Calculated properties

compound & space group & functional & result & experimental value \\
\hline
CeMn2Ge2 & I4/mmm, tetragonal & r²SCAN & d ln M/d ln V 0.64; incompressibility K 73.6 GPa & - \\
C18H22N4O6 & P-1, triclinic & r²SCAN+rVV10 & E(VB) − E(VB−1) 0.11 eV & - \\
Sb4O7 & P-1, triclinic & r²SCAN & effective hole mass 11° away from the [1−11] direction 1.9 m₀; effective hole mass 13° away from the [11−1] direction 2.7 m₀; effective hole mass 9° away from the [011] direction 3.9 m₀ & - \\
Cr3NiRh4 & I4/mmm, tetragonal & r²SCAN & plasma energy 3.89 eV; Fermi velocity vF (rms) 2.63 ×10⁵ m/s; electrical resistivity times electron MFP 9.49 ×10⁻¹⁶ Ω m²; lowest Drude plasma frequency 2.25 eV; ωp,max 4.49 eV; ρλ product along the best axis 7.19 ×10⁻¹⁶ Ω m² & - \\
Cs3Mo2Br9 & P63/mmc & r²SCAN+U+rVV10 & Mo-site Vzz -0.112 ×10²¹ V/m²; electric field gradient asymmetry η at the molybdenum nucleus 0.17; magnitude of the Mo quadrupole coupling constant 0.060 MHz; position of the highest-frequency peak in the molybdenum NQR spectrum 0.018 MHz & - \\
Sr2MgNpO6 & P2_1/c, monoclinic & r²SCAN+U & average net Bader charge per Sr atom 1.63 e; average net Bader charge per Mg atom 1.76 e; average net Bader charge per Np atom 2.75 e; average net Bader charge per O atom -1.29 e & - \\
AlRuIrO6 & P-31c, trigonal & HSE06 & computed minimum direct band gap 0.65 eV & - \\
C4H8I2N4Zn & P2_1/c, monoclinic & r²SCAN+rVV10 & Zn 3d orbital occupancy per atom 10; occupied Zn 3d band center relative to the valence band maximum -5.60 eV; C 2p orbital occupancy per atom 2.7; occupied C 2p band center relative to the valence band maximum -5.33 eV; N 2p orbital occupancy per atom 3.5; occupied N 2p band center relative to the valence band maximum -5.55 eV & - \\
CuGaSnSe4 & I-4 & r²SCAN & r2SCAN-calculated gap in the absence of spin-orbit effects 0.79 eV & CuGaSnSe4 (tetragonal): band gap 1.42 eV \\
Li2LaIrH8 & P-3, trigonal & r²SCAN & in-plane (ab) hole effective mass 0.40 m₀; mh* (∥ c) 6.0 m₀ & - \\
K2MoCl6 & C2/m, monoclinic & r²SCAN+U+rVV10 & formation energy from the elements -1.67 eV/atom & K2MoCl6 (Fm-3m): formation enthalpy -1475 kJ/mol, or -1.699 eV/atom (single crystal, 298 K) \\
HfZrTiNi4As4 & Pm, monoclinic & r²SCAN & Ni 3d orbital occupancy per atom 8.9; EF-referenced center of mass of the occupied Ni 3d partial DOS -2.33 eV; As 4s orbital occupancy per atom 1.5; EF-referenced center of mass of the occupied As 4s partial DOS -12.33 eV; As 4p orbital occupancy per atom 3.8; EF-referenced center of mass of the occupied As 4p partial DOS -4.53 eV & - \\
Sr3AsN & Pnma, orthorhombic & r²SCAN+rVV10 & bulk modulus B0 53 GPa & - \\
Zr2Ga2Al & C2/m, monoclinic & r²SCAN & resistivity–mean free path product along the worst axis 34.1 ×10⁻¹⁶ Ω m² & - \\
Ni4Ge3Si & Pm, monoclinic & r²SCAN & Si-site Vzz 2.44 ×10²¹ V/m²; electric field gradient asymmetry η at the silicon nucleus 0.95 & - \\
Mg2RhAu4 & I4/mmm, tetragonal & r²SCAN & volume per atom 18.0 Å³/atom & - \\